Calculated properties

harmonic transition-state theory on RPBE//rev-vdW-DF2 run on decomposition of surface-bound MoOI2 to surface-bound MoOI and iodine adatom on Mo(111) finished: log10 of the reverse rate constant in s⁻¹ at 300 °C, per site at unit coverages = 8.5